Cl at the Σ = 5 (310)[001] symmetric tilt grain boundary in bcc Mo, areal solute density 1.27 atoms/nm² by RPBE (remark: the same calculation in r2SCAN missed its lab check) → solute segregation energy from its most stable site in bulk Mo to the most favourable segregation site (negative for exothermic segregation) -1.55 eV